PBEsol gives the Σ3 (55-1)/(117)[1-10] asymmetric tilt grain boundary in fcc Cu (0 K tensile test along the boundary normal without Poisson contraction, 53-site bicrystal, smallest width 2.5 Å, boundary separation 13 Å, cutoff energy 450 eV, strain referenced to the pristine bicrystal length, tensile positive) a normal traction at 0% strain of 0.0 GPa, a normal traction at 3% strain of 5.4 GPa, a normal traction at 6% strain of 9.6 GPa, a normal traction at 9% strain of 13.4 GPa, a normal traction at 12% strain of 14.3 GPa and a normal traction at 13.5% strain of 15.5 GPa.